First-principles data

hydrogen-terminated silicon (100)-(2×1) with one hydrogen atom at each end of every dimer, band of the C-H stretch of CH bonded to two C and Ru (5 modes per cell) at the reacting site after the step Si-H* + RuCp2 → Si-Ru(C5H5)* + CpH, simulation cell of 1.2 nm² by DFT-PBEsol (remark: not checked against measurements; the product may have lower forms; rough, from few k-points) -> infrared band strength per cell, summed over the two in-plane axes 65 km/mol
α-cristobalite SiO₂(101) slab bearing 4.9 single silanols (≡Si-OH) per square nanometer of surface, band of the twist of SiH2 bonded to I and O (mixed with the rock of SiH2 bonded to I and O; one mode per cell) at the reacting site before the step O-SiH2I* + H2O → O-SiH2(OH)* + HI (earlier: SiH2I2 binds at O-H and loses I as HI), simulation cell of 1.6 nm² by DFT-PBEsol (remark: not checked against measurements) -> absolute IR intensity A per cell (E-field perpendicular to the surface) 0.1 km/mol